Simulation summary

When the Ga27As26N(1 1 0) surface (No. 216) is calculated with r²SCAN, the adsorption energy of the undissociated CO2 molecule with the r²SCAN meta-GGA is -0.19 eV.